First-principles data

We ran DFT-r2SCAN on a (11$\bar{2}$0)-oriented surface of YSc$_2$N (space group R$\bar{3}$m, no. 166) (thickness t = 9.7 Å) and found that its mean distance to the nearest neighbour is 2.433 Å, its distance between the film's outermost nuclei is 8.746 Å and its shortest distance between two atoms is 2.029 Å.

We ran HISS on C(N) (next to 2 Nb, 1 Ti and 3 W) in TiNbW2N4 (space group Amm2) (1 in 12) and found that its density of states within about 0.4 eV of the Fermi level is 0.124 states/eV per atom.

We ran DFT-PBEsol on a (11$\bar{2}$0)-oriented surface of KPF$_6$ (potassium hexafluorophosphate) (space group R$\bar{3}$, no. 148) (thickness t = 14.6 Å) and found that its ionization energy is 9.18 eV.

We ran DFT-HSE06 on a substitutional tin impurity at the indium site in InGaBAs$_3$ (space group Imm2, no. 44) (1/5 substitution) (remark: doubtful: it includes the strain energy of another functional's geometry) and found that its substitution energy is 1.24 eV.

We ran DFT-HSE06 on a (1 0 0)-oriented surface of VW$_8$ (space group I4/mmm, no. 139) (thickness t = 4.7 Å) and found that its theoretical band gap is 0.00 eV.

When a (1 1 0)-oriented surface of Cs$_2$NaTiF$_6$ (space group Fm$\bar{3}$m, no. 225) (thickness t = 9.3 Å) is calculated with DFT-HSE06, the electron affinity is 1.40 eV.

When Cd$_4$HgSeTe$_4$ (space group Cm, no. 8) is calculated with DFT-PBEsol (remark: doubtful: it relaxed to a cell whose proportions differ from the given one's by over 8%), the volume is 33.0 Å³ per atom.

We ran DFT-r2SCAN on a (0 1 0)-oriented surface of Au$_2$Al (space group Cmc2$_1$, no. 36) (thickness t = 4.4 Å) and found that its surface energy is 1.06 J/m².

When a substitutional zinc impurity at the magnesium site in MgPt$_2$Ga (space group I4/mmm, no. 139) (1/8 substitution) is calculated with DFT-r2SCAN, the substitution energy is 0.75 eV.

When Mo substituting for Nb (site 1 of 6) in Nb4AsP3 (space group Pmm2) (1 in 16) is calculated with DFT-HSE06 (remark: doubtful: it includes the strain energy of another functional's geometry), the substitution energy is 0.98 eV.

We ran r2SCAN+SOC on La5Ag4Al (space group P4/mmm) and found that its theoretical band gap is 0.00 eV.

When a substitutional indium impurity at the magnesium site in MgHfNiZn (space group F$\bar{4}$3m, no. 216) (1/8 substitution) is calculated with BEEF-vdW, the density of states within about 0.4 eV of the Fermi level is 0.510 states/eV per atom.

We ran r2SCAN+SOC on a (0 0 1)-oriented surface of Ag$_2$Zn$_3$Ga$_2$ (space group C2/m, no. 12) (thickness t = 6.5 Å) and found that its theoretical band gap is 0.00 eV.

We ran rMS-RPBEl on a (0 1 0)-oriented surface of BiSb$_3$Te$_6$ (space group P2$_1$/m, no. 11) (thickness t = 8.5 Å) and found that its ionization energy is 4.74 eV.

When the (110) surface of La5Ag3 (space group P4/mmm) (13.3 Å film) is calculated with vdW-DF2, the density of states within about 0.2 eV of the Fermi level is 1.255 states/eV per atom.

We ran SevenNet-l3i5 (machine-learned potential) on a (0 1 0)-oriented surface of Ca$_2$Fe$_2$Ge$_2$N (space group C2/m, no. 12) (thickness t = 7.9 Å) and found that its surface energy is 1.02 J/m².

When Zr6Ru2PtSi6 (space group Immm) is calculated with PET-OMAD-S (machine-learned potential), the bulk modulus is 156 GPa.

We ran DFT-PBEsol on TaNb$_5$Ru$_6$ (space group Immm, no. 71) and found that its bulk modulus is 257 GPa.

We ran PET-OMat-S (machine-learned potential) on Ti2WMoC4 (space group R3m) and found that its bulk modulus is 294 GPa.

When a neutral oxygen vacancy (1-fold site) in Cu$_2$MoO$_5$ (space group C2/m, no. 12) (calculated in a cell of 32 atoms) is calculated with DFT-r2SCAN, the theoretical gap between filled and empty levels is 0.000 eV.

We ran DFT-HSE06 on a substitutional yttrium impurity at the strontium site in SrV$_2$O$_6$ (strontium metavanadate) (space group C2/m, no. 12) (1/6 substitution) (remark: doubtful: it includes the strain energy of another functional's geometry) and found that its substitution energy is -0.95 eV.

We ran DFT-r2SCAN on ScNbP (space group Pnma, no. 62) and found that its volume is 17.1 Å³ per atom.

When Ge substituting for Si in BaRh4Si4 (space group I4/m) (1 in 12) is calculated with DFT-PBEsol, the substitution energy is 0.64 eV.

We ran DFT-HSE06 on a (1 0 0)-oriented surface of CaMnRhP$_2$ (space group I$\bar{4}$m2, no. 119) (thickness t = 7.9 Å) and found that its theoretical band gap is 0.00 eV.

We ran DFT-PBEsol on a (1 1 0)-oriented surface of VNiGa$_2$ (space group P4/mmm, no. 123) (thickness t = 3.8 Å) and found that its work function is 4.47 eV.

When a substitutional gallium impurity at the tin site in MgTl$_2$SnTe$_4$ (space group I$\bar{4}$2m, no. 121) (1/4 substitution) is calculated with DFT-HSE06, the substitution energy is 0.33 eV.

When gittinsite (CaZrSi$_2$O$_7$) is calculated with MACE-MPA-0 (machine-learned potential), the bulk modulus is 130 GPa.

When MnAl$_2$Ga (space group P4$_2$/mnm, no. 136) is calculated with MACE-MPA-0 (machine-learned potential), the volume is 16.1 Å³ per atom.

We ran DFT-HSE06 on a substitutional nitrogen impurity at the oxygen site (5-fold site) in Ca$_6$TiO$_8$ (space group Fm$\bar{3}$m, no. 225) (12.5% N doping) (remark: doubtful: the cells may be in different spin or electronic states, so their differences needn't come from the stated change) and found that its lattice constant a is 9.500 Å, its mean distance from the doped site to its nearest neighbour is 2.286 Å and its change in volume per atom is 2.083 %.

We ran DFT-PBEsol on a (1 1 0)-oriented surface of Ti$_2$Mo$_6$Al (space group C2/m, no. 12) (thickness t = 8.3 Å) and found that its surface energy is 2.96 J/m².

We ran DFT-HSE06 on a (0 0 1)-oriented surface of GdLuO$_3$ (space group Pnma, no. 62) (thickness t = 5.6 Å) and found that its largest spin moment on one atom is 6.946 μB.

We ran DFT (LDA) on the (010) surface of NbPd2 (space group Immm) (11.7 Å film) (remark: doubtful: it includes the strain energy of another functional's geometry) and found that its surface energy is 2.86 J/m².